Simulation summary

davemaoite (calcium metasilicate) (No. 221), substitutional Fe on the Si site (Fe_Si), 1 in 8
functional: DFT (r2SCAN)
lattice parameter a: 3.600 Å
doped-site bond distance d_avg, averaged over the 6 nearest neighbours: 1.881 Å
volume change per atom: 2.488 %